Simulation summary

orthorhombic PbTa2S4 in Pmc21, No. 26 / DFT-r2SCAN / density: 7.84 g/cm3 / E_hull (compound itself excluded from the hull): 41 meV per atom / atomization energy per atom: 5.46 eV/atom / Fermi-level density of states: 0.12 per eV per atom